Calculated properties

## reaction MnBr(CO)2(g) + e⁻ → Mn(CO)2(g) + Br⁻(g)
PBE0-D3(BJ)//ωB97X-D3(BJ) results
remark: not checked against measurements
thermochemical threshold energy at 0 K: 0.31 eV

## the gas-phase dissociative ionization e⁻ + SiMeCl → SiMe⁺ + Cl + 2 e⁻
CCSD(T)//ωB97X-D3(BJ) results
remark: not checked against measurements
thermochemical threshold energy at 0 K: 11.51 eV